First-principles data

| compound | space group | case | theory | result |
|---|---|---|---|---|
| BaGa2Se4 | Cccm | at 300 K | r2SCAN+rVV10 | a-axis lattice thermal conductivity 4.1 W/mK; κL,b 1.9 W/mK; κL along c 1.6 W/mK |
| monoclinic TbMoO4F | P21/c | evaluated at temperature T = 300 K | r2SCAN meta-GGA | a-axis lattice thermal conductivity 2.5 W/mK; κL,b 2.1 W/mK; κL along c 2.8 W/mK |
| HfZrO4 | P-1 | at 300 K | r2SCAN meta-GGA | phononic part of the thermal conductivity 10 W/mK; isotopically pure κph 10 W/mK; lattice thermal conductivity at a grain size of 100 nm 6.8 W/mK; phonon thermal diffusivity 3.7 mm²/s; CV 2.68 MJ/(m³ K); anharmonic phonon linewidth as a percentage of phonon frequency (weighted by heat capacity) 1.5 |
| orthorhombic yttrium chromium sulfide (YCrS3) | Pnma | evaluated at temperature T = 300 K | r2SCAN meta-GGA | phononic part of the thermal conductivity 3.0 W/mK; isotopically pure κph 3.0 W/mK; lattice thermal conductivity at a grain size of 100 nm 2.3 W/mK; phonon thermal diffusivity 1.5 mm²/s; CV 1.96 MJ/(m³ K); anharmonic phonon linewidth as a percentage of phonon frequency (weighted by heat capacity) 1.6 |
| orthorhombic ordered Mg0.75Zn0.25O | Cmmm | evaluated at temperature T = 600 K | r2SCAN meta-GGA | a-axis lattice thermal conductivity 8.6 W/mK; κL,b 7.8 W/mK; κL along c 10 W/mK |
| trigonal iron gallium iridium oxide (FeGaIrO6) | P-31c | evaluated at temperature T = 600 K | r2SCAN+U | a-axis lattice thermal conductivity 3.2 W/mK; κL,b 3.2 W/mK; κL along c 2.8 W/mK |
| tetragonal Cu2FeSiSe4 | I-42m | evaluated at temperature T = 600 K | r2SCAN meta-GGA | phononic part of the thermal conductivity 2.7 W/mK; isotopically pure κph 2.7 W/mK; lattice thermal conductivity at a grain size of 100 nm 1.6 W/mK; phonon thermal diffusivity 1.4 mm²/s; CV 1.93 MJ/(m³ K); anharmonic phonon linewidth as a percentage of phonon frequency (weighted by heat capacity) 4.7 |
| monoclinic gadolinium vanadium oxide (Gd5V2O12) | C2 | evaluated at temperature T = 600 K | r2SCAN+U | a-axis lattice thermal conductivity 3.5 W/mK; κL,b 3.6 W/mK; κL along c 3.1 W/mK |
| tetragonal yttrium tungsten oxide (Y2WO6) | P42/mnm | evaluated at temperature T = 600 K | r2SCAN meta-GGA | phononic part of the thermal conductivity 3.7 W/mK; isotopically pure κph 3.7 W/mK; lattice thermal conductivity at a grain size of 100 nm 3.1 W/mK; phonon thermal diffusivity 1.3 mm²/s; CV 2.85 MJ/(m³ K); anharmonic phonon linewidth as a percentage of phonon frequency (weighted by heat capacity) 6.1 |
| Mg4SnGe | R-3m | at 300 K | r2SCAN meta-GGA | phononic part of the thermal conductivity 5.7 W/mK; isotopically pure κph 6.0 W/mK; lattice thermal conductivity at a grain size of 100 nm 4.0 W/mK; phonon thermal diffusivity 3.5 mm²/s; CV 1.64 MJ/(m³ K); anharmonic phonon linewidth as a percentage of phonon frequency (weighted by heat capacity) 1.3 |
| hexagonal lanthanum magnesium aluminum sulfide (La3MgAlS7) | P63 | evaluated at temperature T = 300 K | r2SCAN meta-GGA | a-axis lattice thermal conductivity 1.8 W/mK; κL,b 1.8 W/mK; κL along c 2.9 W/mK |
| orthorhombic cadmium tin arsenide (Cd2SnAs4) | Pnma | evaluated at temperature T = 600 K | r2SCAN+rVV10 | a-axis lattice thermal conductivity 0.99 W/mK; κL,b 1.5 W/mK; κL along c 1.3 W/mK |
| tetragonal ordered CaTe0.2Se0.8 | I4/m | evaluated at temperature T = 600 K | r2SCAN+rVV10 | a-axis lattice thermal conductivity 3.8 W/mK; κL,b 3.8 W/mK; κL along c 4.3 W/mK |
| K4CuAgAs2 | C2/m | at 300 K | r2SCAN+rVV10 | phononic part of the thermal conductivity 1.4 W/mK; isotopically pure κph 1.4 W/mK; lattice thermal conductivity at a grain size of 100 nm 1.2 W/mK; phonon thermal diffusivity 0.98 mm²/s; CV 1.44 MJ/(m³ K); anharmonic phonon linewidth as a percentage of phonon frequency (weighted by heat capacity) 3.3 |
| tetragonal hafnium zirconium palladium antimonide (Hf2ZrPd4Sb4) | I-42m | evaluated at temperature T = 300 K | r2SCAN meta-GGA | phononic part of the thermal conductivity 7.2 W/mK; isotopically pure κph 7.2 W/mK; lattice thermal conductivity at a grain size of 100 nm 3.7 W/mK; phonon thermal diffusivity 4.1 mm²/s; CV 1.75 MJ/(m³ K); anharmonic phonon linewidth as a percentage of phonon frequency (weighted by heat capacity) 0.59 |
| tetragonal Ba3Sc2O5Te | P4/mmm | evaluated at temperature T = 300 K | r2SCAN meta-GGA | phononic part of the thermal conductivity 3.9 W/mK; isotopically pure κph 3.9 W/mK; lattice thermal conductivity at a grain size of 100 nm 2.9 W/mK; phonon thermal diffusivity 2.1 mm²/s; CV 1.88 MJ/(m³ K); anharmonic phonon linewidth as a percentage of phonon frequency (weighted by heat capacity) 2.3 |